Calculated properties

| Compound | Symmetry | Case | Theory | Remark | Result | measured |
|---|---|---|---|---|---|---|
| SnSrRb2Te4 | I-42m | - | r²SCAN | - | bulk modulus 16 GPa | - |
| Al8CoY2 | P4/mmm | - | r²SCAN | - | root-mean-square Fermi velocity 6.95 10⁵ m/s; plasma frequency along a 5.16 eV; plasma frequency along b 5.16 eV; plasma frequency along c 2.74 eV | - |
| ZnS | P6_222 | - | HSE06+D3 | - | formation energy -0.81 eV per atom | ZnS (sphalerite, F-43m): formation enthalpy = -202.9 kJ/mol (298 K) |
| Sc2SiS | Cmcm | - | Boltzmann equation in r2SCAN+rVV10 | - | share of the lattice thermal conductivity that is tunnelling between modes at 300 K by the Boltzmann equation in r2SCAN 1.23 %; mean width of the phonons, as a share of their frequency, at 300 K by the Boltzmann equation in r2SCAN 0.58 % | - |
| PaLuSr2O6 | P2_1/c | - | r²SCAN | - | net magnetic moment 0.00 μB per atom | - |
| eta-Hf3N2 | - | - | anisotropic Eliashberg theory in r2SCAN | - | superconducting temperature by anisotropic Eliashberg theory in r2SCAN 0.0 K | - |
| CuLaBaTe3 | Pnma | - | HSE06 | - | calculated least direct gap 1.37 eV | - |
| Bi4Ba8O3(10-1) | C2 | - | r2SCAN+rVV10 | - | work function 2.14 eV | - |
| HgMgTe2 | R3m | - | Boltzmann equation in the hybrid HSE06 | - | share of the lattice thermal conductivity that is tunnelling between modes at 300 K by the Boltzmann equation in HSE06 2.71 %; ratio of the best direction's lattice thermal conductivity to the worst's at 300 K by the Boltzmann equation in HSE06 1.39; lattice thermal conductivity in HSE06 at 300 K in the worst direction 2.01 W/(m K); mean width of the phonons, as a share of their frequency, at 300 K by the Boltzmann equation in HSE06 4.01 %; mean lattice thermal conductivity at 300 K by the Boltzmann equation in HSE06 2.53 W/(m K) | - |
| B-site ordered inverse spinel Fe2NiO4 | P4_122 | temperature: 300 | Boltzmann equation in the hybrid HSE06 | without scattering by spins | mean lattice thermal conductivity in HSE06 at 300 K 25.1 W/(m K); lattice thermal conductivity in its worst direction at 300 K by the Boltzmann equation in HSE06 24.53 W/(m K); ratio of the best direction's lattice thermal conductivity to the worst's at 300 K by the Boltzmann equation in HSE06 1.07 | Fe2NiO4 (inverse spinel, Fd-3m): thermal conductivity = 3.8 W/(m K) (298 K, approximate value) |
| SbTe3(001) | P4/mmm | - | r2SCAN+rVV10 | - | surface energy 0.26 J/m² | - |
| In2IrLa(170) | Cmcm | - | r²SCAN | - | surface energy 0.93 J/m² | - |
| zinc-blende GaAs | F-43m | - | G0W0 with spin-orbit coupling | - | calculated band gap 1.46 eV | band gap = 1.4 eV (cubic, 298 K) |
| CdNa8(100) | I4/mmm | - | r2SCAN+rVV10 | - | surface energy 0.31 J/m² | - |
| ThCuTlSe3 | Cmcm | - | HSE06 | - | formation energy -1.25 eV per atom | - |
| Zn4Te3S | P-43m | - | r2SCAN+rVV10 | - | density 5.45 g/cm³; energy above competing phases 45 meV/atom; cohesive energy 2.76 eV/atom | - |